First-principles data

La2Ni5Al5 (Pm) by r²SCAN → volume per atom 16.2 Å^3/atom
C$_{12}$H$_{20}$CoN$_{6}$O$_{8}$S$_{2}$ (C2/m) by r²SCAN+rVV10 → volume per atom 10.3 Å^3/atom